bare Cu(111) slab, reaction Hf(MeCp)2Me2 → Hf(MeCp)2Me* + Me* (Hf(MeCp)2Me2 = dimethylbis(methylcyclopentadienyl)hafnium) at a full inhibitor layer of butanethiol (bound by BuSH → C4H9S* + ½ H2; 6.1 per nm²), 1.48 nm² cell, gas at 10 Pa by transition-state theory on r2SCAN+rVV10 (remark: not checked against measurements; a higher saddle may lie on the way; a surface atom is drawn up, over an unknown barrier; from a constrained structure, not a true saddle; the top may be a constrained point on the way into the layer; with estimated vibrations) → Arrhenius activation energy referenced to the adsorbed state at 250 °C 3.81 eV, log₁₀ of the Arrhenius prefactor for the surface reaction starting from the adsorbed state, in s⁻¹, at 250 °C 12.2, base-10 logarithm of the unimolecular rate constant from the adsorbed state in s⁻¹ at 250 °C -24.5, log10 of the site-normalized forward reaction rate in s⁻¹ at 250 °C, treating the reaction as irreversible -35.4
bare Ru(0001) slab, reaction Co(CO)3(NO) → Co(CO)3* + NO*, 1.01 nm² cell by rev-vdW-DF2//r2SCAN+rVV10 (remark: r2SCAN+rVV10 missed its lab check on barriers; the saddle may be that of another motion) → surface reaction barrier starting from the adsorbed state 0.43 eV, E_TS relative to the separated reactants -3.11 eV
amorphous HfO2 surface bearing 6.7 OH groups per nm², reaction O-H* + HfCpCl3 → O-Hf(C5H5)Cl2* + HCl (HfCpCl3 = trichloro(cyclopentadienyl)hafnium) at a full inhibitor layer of aniline (bound by aniline + OH* → C6H6N* + H2O; 4.2 per nm²), less one molecule per cell,, 1.19 nm² cell by ωB97M-V//r2SCAN+rVV10 (remark: not checked against measurements; one patch of a glass that a learned potential made; other bonds change too) → energy of the separated products relative to the separated reactants 0.19 eV
bare W(110) slab, reaction C3H7O* + H2 → iPrOH + H* at a full inhibitor layer of isopropanol (bound by iPrOH → C3H7O* + ½ H2; 4.0 per nm²), 1.48 nm² cell by r2SCAN+rVV10 → partial charge of the reacting O atom at the transition state from Bader analysis -1.16 e
amorphous SiO2 surface bearing 4.1 OH groups per nm², bis(hexafluoroacetylacetonato)copper adsorbed, 2.90 nm² cell by optB88-vdW//r2SCAN+rVV10 (remark: not checked against measurements; one patch of a glass that a learned potential made; the slab has a lower form) → adsorption energy of the intact molecule, negative when bound -1.59 eV
a-MoO3 with 4.1 OH/nm² (Mo native oxide model), reaction [C2H3O2]* + MoO2Cl2 → Cl* + [C2H3O2]MoO2Cl* at a full inhibitor layer of acetic acid (bound by AcOH + OH* → C2H3O2* + H2O; 4.1 per nm²), 1.46 nm² cell by rev-vdW-DF2//r2SCAN+rVV10 (remark: not checked against measurements; a structure isn't fully relaxed; from a constrained structure, not a true saddle; one patch of a glass that a learned potential made; the reference layer relaxed to a lower form) → E_TS relative to the separated reactants 0.28 eV, surface reaction barrier starting from the adsorbed state 0.88 eV
clean TiN (100) facet, tris(cyclopentadienyl)lanthanum adsorbed on a full inhibitor layer of butanethiol (bound by BuSH → C4H9S* + ½ H2; 5.6 per nm²), less one molecule per cell,, 1.78 nm² cell by optB88-vdW//r2SCAN+rVV10 (remark: not checked against measurements; the reference layer relaxed to a lower form) → adsorption energy of the intact molecule, negative when bound -1.04 eV
hydroxylated wurtzite ZnO(0001), with 5.6 bridging OH per nm², reaction MoCl5 → MoCl4* + Cl* at a full inhibitor layer of aniline (bound by aniline + OH* → C6H6N* + H2O; 4.9 per nm²), 1.44 nm² cell, gas at 10 Pa by transition-state theory on rev-vdW-DF2//r2SCAN+rVV10 (remark: not checked against measurements; a structure isn't fully relaxed; from a constrained structure, not a true saddle; the adsorbed precursor is ionized, so this holds only at about one per cell; the final products' energy is unknown; the polar slab has an unscreened field; with estimated vibrations) → log10 of the net rate per site in s⁻¹ at 250 °C, ignoring competing reactions -62.5, log10 of the net rate per site in s⁻¹ at 400 °C, ignoring competing reactions -48.7, log10 of the net rate per site in s⁻¹ at 550 °C, ignoring competing reactions -39.9